Computed values

At the PET-OMAD-S+D3(BJ) (machine-learned potential) level, Hf₂N₂BrI [Pmm2] shows a bulk modulus of 51 GPa. According to PET-OMat-S (machine-learned potential), KSmSe₂ [R3̄m] (ε_[112̄0] = +1%, uniaxial) has an energy relative to the unstrained cell of 0.545 meV/atom and a uniaxial stress, positive in tension of 0.578 GPa. According to SevenNet-0 (machine-learned potential), InTlH₆ [Fm3̄m] has a lowest optical phonon at the zone centre (negative if imaginary) of -160.2 cm⁻¹. According to LDA (VWN), RuPt [P4/mmm] (+2.25% shear deformation between [001] and [100]) has a density of states within about 0.2 eV of the Fermi level of 1.387 states/eV per atom and a mean Fermi velocity of 4.692 10⁵ m/s. According to revTPSS, LiAgCrO₄ [I4̄] (ε_[001] = +3.6%, uniaxial) has a volume of 15 Å³/atom. At the AM05 level, MgLa₂Zn₃ [P4/mmm] (+4.5% shear deformation between [110] and [001]) shows a computed band gap of 0.0 eV. At the MACE-MPA-0 (machine-learned potential) level, TaCoPt₂Al₄ [P4/mmm] shows a volume of 14 Å³/atom. According to DFT (r2SCAN), TaCo₄Si₅ [P4/mmm] has an elastic constant C33 of 353.7 GPa, an elastic constant C44 of 65.48 GPa, a Poisson's ratio (Hill average) of 0.398, a longitudinal speed of sound in a polycrystal of 6.027 km/s, a transverse speed of sound in a polycrystal of 2.486 km/s and an elastic Debye temperature of 373.2 K.